Simulation summary

copper zinc aluminum selenide CuZn₂AlSe₄ (I-42m), Cd on the Al site, 1 in 4 by PBEsol (remark: doubtful) => total spin moment per cell 0.150 μ_B, largest local spin magnetic moment μ_spin 0.027 μ_B
InPS₄ (I-4), Cd on the In site, 1 in 5 by PBEsol (remark: doubtful) => total spin moment per cell 0.479 μ_B, largest local spin magnetic moment μ_spin 0.028 μ_B